First-principles data

We ran r2SCAN+rVV10 on Li₃SiSe₄ in P1̄ and found that its ρ is 3.31 g/cm3, its formation energy with respect to competing phases is 50 meV per atom and its energy of cohesion is 3.54 eV per atom.
When RbW₂O₆ in Fd3̄m is calculated with r2SCAN meta-GGA, the ρ is 6.67 g/cm3, the formation energy with respect to competing phases is 44 meV per atom, the energy of cohesion is 6.06 eV per atom and the total density of states (TDOS) at EF is 0.51 per eV per atom.
We ran r2SCAN+rVV10 on Zn₂SI₂ in P3m1 and found that its ρ is 4.98 g/cm3, its formation energy with respect to competing phases is 184 meV per atom and its energy of cohesion is 2.48 eV per atom.
We ran r2SCAN+rVV10 on ThMo₆Se₈ in R3̄ and found that its ρ is 7.78 g/cm3, its formation energy with respect to competing phases is -1 meV per atom and its energy of cohesion is 5.13 eV per atom.
We ran r2SCAN meta-GGA on V₂W₁₀N₁₃ in Pmm2 and found that its ρ is 12.84 g/cm3, its formation energy with respect to competing phases is 72 meV per atom, its energy of cohesion is 6.62 eV per atom and its total density of states (TDOS) at EF is 0.25 per eV per atom.
When ZnGeTeO₆ in P312 is calculated with r2SCAN meta-GGA, the ρ is 6.19 g/cm3, the formation energy with respect to competing phases is 5 meV per atom and the energy of cohesion is 4.16 eV per atom.
We ran r2SCAN meta-GGA on SrCaLaCu₂ZnSi₃ in Ama2 and found that its ρ is 4.61 g/cm3, its formation energy with respect to competing phases is 23 meV per atom, its energy of cohesion is 3.99 eV per atom and its total density of states (TDOS) at EF is 0.23 per eV per atom.
We ran r2SCAN meta-GGA on Sr₃₂O₃₁ in P2/m and found that its ρ is 4.95 g/cm3, its formation energy with respect to competing phases is 28 meV per atom, its energy of cohesion is 5.21 eV per atom and its total density of states (TDOS) at EF is 0.05 per eV per atom.
When Ti₂₅Mo₅N₂₉ in P4/m is calculated with r2SCAN meta-GGA, the ρ is 6.06 g/cm3, the formation energy with respect to competing phases is 29 meV per atom, the energy of cohesion is 6.51 eV per atom and the total density of states (TDOS) at EF is 0.39 per eV per atom.
When Ti₃CoNi₂Pt₆ in P4/mmm is calculated with r2SCAN meta-GGA, the ρ is 14.80 g/cm3, the formation energy with respect to competing phases is -1 meV per atom, the energy of cohesion is 5.98 eV per atom and the total density of states (TDOS) at EF is 0.15 per eV per atom.
We ran r2SCAN meta-GGA on LaMgAgAs₂ in P3m1 and found that its ρ is 5.86 g/cm3 and its energy of cohesion is 3.88 eV per atom.
We ran r2SCAN meta-GGA on Ta₂VN₅ in Cmcm and found that its ρ is 8.22 g/cm3, its formation energy with respect to competing phases is 171 meV per atom and its energy of cohesion is 6.58 eV per atom.
We ran r2SCAN+rVV10 on Tl(IO3)(SeO4) in P21 and found that its ρ is 5.86 g/cm3, its formation energy with respect to competing phases is 38 meV per atom and its energy of cohesion is 3.21 eV per atom.
When Zn₃Ge₇P₆ in P4̄2m is calculated with r2SCAN meta-GGA, the ρ is 4.48 g/cm3, the formation energy with respect to competing phases is 20 meV per atom and the energy of cohesion is 3.44 eV per atom.
When BeSi3As2 in Cmc21 is calculated with r2SCAN meta-GGA, the ρ is 3.47 g/cm3 and the energy of cohesion is 4.10 eV per atom.
We ran r2SCAN meta-GGA on BaCaZn in P4/nmm and found that its ρ is 3.71 g/cm3, its energy of cohesion is 2.00 eV per atom and its total density of states (TDOS) at EF is 0.888 per eV per atom.
When HfMo₁₅C₈ in P1 is calculated with r2SCAN meta-GGA, the ρ is 9.42 g/cm3, the formation energy with respect to competing phases is 24 meV per atom, the energy of cohesion is 6.50 eV per atom and the total density of states (TDOS) at EF is 0.50 per eV per atom.
We ran r2SCAN meta-GGA on Hf3Pt3GaSn2 in Imm2 and found that its ρ is 12.67 g/cm3, its formation energy with respect to competing phases is 54 meV per atom, its energy of cohesion is 6.07 eV per atom and its total density of states (TDOS) at EF is 0.51 per eV per atom.
We ran r2SCAN meta-GGA on SrLaTl₂ in P4/mmm and found that its ρ is 8.15 g/cm3, its formation energy with respect to competing phases is 6 meV per atom, its energy of cohesion is 2.99 eV per atom and its total density of states (TDOS) at EF is 0.61 per eV per atom.
We ran r2SCAN meta-GGA on K4Ti7O14 in P21 and found that its ρ is 3.46 g/cm3, its formation energy with respect to competing phases is 3 meV per atom and its energy of cohesion is 6.00 eV per atom.
When Fe₄Co₃ in R3̄m is calculated with r2SCAN meta-GGA, the ρ is 8.33 g/cm3, the formation energy with respect to competing phases is 89 meV per atom, the energy of cohesion is 4.80 eV per atom and the total density of states (TDOS) at EF is 0.47 per eV per atom.
When KHf2S4 in Pnma is calculated with r2SCAN meta-GGA, the ρ is 5.75 g/cm3, the formation energy with respect to competing phases is 70 meV per atom, the energy of cohesion is 5.39 eV per atom and the total density of states (TDOS) at EF is 0.44 per eV per atom.
When Pd4Pt2Au3Bi in I4/mmm is calculated with r2SCAN+rVV10, the ρ is 16.38 g/cm3, the energy of cohesion is 4.50 eV per atom and the total density of states (TDOS) at EF is 0.412 per eV per atom.
When CsV₉Sn₇Sb₄ in P6/mmm is calculated with r2SCAN+rVV10, the ρ is 6.58 g/cm3, the energy of cohesion is 4.07 eV per atom and the total density of states (TDOS) at EF is 0.335 per eV per atom.
When Sn₂Ta₂O₇ in C2/c is calculated with r2SCAN meta-GGA, the ρ is 7.08 g/cm3, the formation energy with respect to competing phases is 29 meV per atom and the energy of cohesion is 6.32 eV per atom. In the lab, Sn2Ta2O7 (sukulaite, Fd-3m) shows a density of 8.33 g/cm³ (synthetic).
When hafnium disulfide in P3̄m1 is calculated with r2SCAN meta-GGA, the ρ is 5.70 g/cm3, the formation energy with respect to competing phases is -96 meV per atom and the energy of cohesion is 5.89 eV per atom. When it is measured, the density is 6 g/cm³ (hexagonal).
When ScI2 in P-3m1 is calculated with r2SCAN+D4, the ρ is 4.78 g/cm3, the formation energy with respect to competing phases is 25 meV per atom and the total density of states (TDOS) at EF is 0.52 per eV per atom.
We ran r2SCAN meta-GGA on zinc tin phosphide in P4̄m2 and found that its ρ is 4.53 g/cm3, its formation energy with respect to competing phases is -24 meV per atom and its energy of cohesion is 3.14 eV per atom. In experiments on ZnSnP2 (chalcopyrite, I-42d), the density is 4.53 g/cm³ (from lattice constants).
We ran r2SCAN+rVV10 on Tl₃LaO₃ in C2/m and found that its ρ is 8.62 g/cm3 and its energy of cohesion is 4.54 eV per atom.
When CoNiSi2 in R3 is calculated with r2SCAN meta-GGA, the ρ is 6.70 g/cm3, the formation energy with respect to competing phases is 33 meV per atom, the energy of cohesion is 5.12 eV per atom and the total density of states (TDOS) at EF is 0.37 per eV per atom.
When Pt₁₀Au₃Zn₃ in P4/mmm is calculated with r2SCAN meta-GGA, the ρ is 18.54 g/cm3, the formation energy with respect to competing phases is 15 meV per atom, the energy of cohesion is 4.73 eV per atom and the total density of states (TDOS) at EF is 0.80 per eV per atom.
We ran r2SCAN meta-GGA on Ba3ScPt2Zn2O3 in P4/nmm and found that its ρ is 7.49 g/cm3, its formation energy with respect to competing phases is 99 meV per atom, its energy of cohesion is 4.93 eV per atom and its total density of states (TDOS) at EF is 0.24 per eV per atom.